We ran PBEsol on the (010) face of RuPSe (P2₁/c) (11.8 Å film) and found that its E_surf is 1.40 J/m2.
We ran rMS-RPBEl on the (112̄0) face of Ga₄BP₅ (R3m) (7.4 Å film) (remark: doubtful: it includes the strain energy of another functional's geometry) and found that its E_surf is 0.53 J/m2.
When the (100) face of TiVAs (P4/nmm) (10.6 Å film) is calculated with HSE06 (remark: doubtful: it includes the strain energy of another functional's geometry), the E_surf is 2.16 J/m2.
When the (110) face of CuZnBi (F4̄3m) (4.4 Å film) is calculated with PET-OMat-S (machine-learned potential), the E_surf is 0.27 J/m2.
When the (112̄0) face of B₅P₂AsSb₂ (R3m) (6.9 Å film) is calculated with HSE06 (remark: doubtful: it includes the strain energy of another functional's geometry), the E_surf is 1.30 J/m2.
When the (110) face of LiPF₆ (lithium hexafluorophosphate) (Fm3̄m) (12.9 Å film) is calculated with HISS (remark: doubtful: it includes the strain energy of another functional's geometry), the E_surf is 0.20 J/m2.
We ran r2SCAN on the (100) face of LaZn₄ (Cmcm) (6.2 Å film) and found that its E_surf is 1.12 J/m2.
When the (001) face of ZrTa₅Ru₆ (P2/m) (13.6 Å film) is calculated with HISS (remark: doubtful: it includes the strain energy of another functional's geometry), the E_surf is 2.53 J/m2.
We ran HSE06 on the (100) face of YCu₂Si₂ (I4/mmm) (5.9 Å film) (remark: doubtful: it includes the strain energy of another functional's geometry) and found that its E_surf is 1.78 J/m2.
When the (001) face of Ta₂Pd (Fmmm) (12.8 Å film) is calculated with HSE12 (remark: doubtful: it includes the strain energy of another functional's geometry), the E_surf is 3.71 J/m2.
We ran AM05 on the (112̄0) face of Rb₂O (rubidium oxide) (R3̄m) (4.2 Å film) (remark: doubtful: the cells may differ in a second way, such as a distortion that only some of them made, so their differences needn't come from the stated change) and found that its E_surf is 0.16 J/m2.
When the (100) face of BaBiS₂F (P4/nmm) (10.3 Å film) is calculated with LDA (remark: doubtful: it includes the strain energy of another functional's geometry), the E_surf is 0.72 J/m2.